Q: What does DFT-HSE06 give for Pd3Au4Cu (space group C2/m)?
A: The mean density of states in a window of roughly ±0.2 eV centred on EF is 0.245 states/eV per atom.

Q: What does HSE12s give for a (001) surface slab of Ta2W3 (~8 Å slab cut parallel to the {100} planes of the cubic parent structure)?
A: The mean density of states in a window of roughly ±0.2 eV centred on EF is 1.348 states/eV per atom.

Task: estimate the DFT-r2SCAN result for a (10-11) surface slab of HfB2 (approximately 15 Å thick).
Answer: mean density of states in a window of roughly ±0.2 eV centred on EF 0.168 states/eV per atom

Task: estimate the DFT-HSE06 result for NbCo5(100) (space group #65) (t_film = 5.3 Å).
Answer: mean density of states in a window of roughly ±0.2 eV centred on EF 0.312 states/eV per atom, spin polarization around the Fermi energy 14.08 % and maximum site-projected spin moment 2.248 Bohr magnetons